Computed values

Hf3Ni2Pd2As4 (Pm); r2SCAN; DOS(E_F) (with SOC): 0.10 per eV per atom
AgAu7Al2 (I4/mmm); r2SCAN; DOS(E_F) (with SOC): 0.29 per eV per atom
Pb2MnInBr8 (P2/m); r²SCAN+U+rVV10; DOS(E_F) (with SOC): 0.17 per eV per atom
Ba2Au6GaAl (C2/m); r2SCAN; DOS(E_F) (with SOC): 0.34 per eV per atom
ScZrPt2Zn2 (P-3m1); r2SCAN; DOS(E_F) (with SOC): 0.45 per eV per atom; atomization energy per atom with SOC: 4.67 eV/atom
AgRh4Te8 (F-43m); r²SCAN+rVV10; DOS(E_F) (with SOC): 0.46 per eV per atom
TiTa2NbB4 (Pmm2); r2SCAN; DOS(E_F) (with SOC): 0.23 per eV per atom; atomization energy per atom with SOC: 7.25 eV/atom
Ta2WMn (Fm-3m); r2SCAN; DOS(E_F) (with SOC): 0.52 per eV per atom; atomization energy per atom with SOC: 6.49 eV/atom
Hf2Mn3Al (R-3m); r2SCAN; DOS(E_F) (with SOC): 0.78 per eV per atom; atomization energy per atom with SOC: 4.50 eV/atom
Fe2Rh5Ir (I4/mmm); r2SCAN; DOS(E_F) (with SOC): 0.91 per eV per atom; atomization energy per atom with SOC: 5.34 eV/atom
skutterudite RhSb3; r2SCAN; DOS(E_F) (with SOC): 0.00 per eV per atom
La4RhIrAu2 (P2/m); r2SCAN; DOS(E_F) (with SOC): 0.44 per eV per atom
Bi6Zn2Ru8O27 (C2); r2SCAN; DOS(E_F) (with SOC): 0.16 per eV per atom
Mg6PtZn5 (P2/m); r2SCAN; DOS(E_F) (with SOC): 0.27 per eV per atom; atomization energy per atom with SOC: 2.13 eV/atom
SrPd3AgAu (P-6m2); r2SCAN; DOS(E_F) (with SOC): 0.39 per eV per atom
FeCo2Pt9 (P4/mmm); r2SCAN; DOS(E_F) (with SOC): 0.74 per eV per atom; atomization energy per atom with SOC: 5.19 eV/atom
Na3Pt9B5 (Cmcm); r2SCAN; DOS(E_F) (with SOC): 0.13 per eV per atom; atomization energy per atom with SOC: 5.19 eV/atom
MgFeIr4Ga2 (P4/mmm); r2SCAN; DOS(E_F) (with SOC): 0.17 per eV per atom
Sc2Hf2Sn2N (I4/mmm); r2SCAN; DOS(E_F) (with SOC): 0.67 per eV per atom
Ta14WFe (Cmmm); r2SCAN; DOS(E_F) (with SOC): 1.04 per eV per atom; atomization energy per atom with SOC: 7.33 eV/atom
CeAu2ZnGe (I4mm); r2SCAN; DOS(E_F) (with SOC): 0.42 per eV per atom
Ba2CaPt4Sn3 (P-4m2); r2SCAN; DOS(E_F) (with SOC): 0.61 per eV per atom
DyAuSn (P63mc); r2SCAN; DOS(E_F) (with SOC): 0.12 per eV per atom
Pd6PtGe (Cmmm); r2SCAN; DOS(E_F) (with SOC): 0.85 per eV per atom